Hf2ZrC2N (I4mm); PET-OMAD-S (machine-learned potential); K_0 234 GPa
AlB2-type yttrium diboride, external pressure of 4 GPa; PET-OMAD-S (machine-learned potential); elastic stiffness c44 162.2 GPa; Hill-averaged Poisson ratio 0.163; aggregate compressional wave velocity V_P 8.285 km/s; polycrystalline shear wave velocity 5.256 km/s; Θ_D (elastic) 761.4 K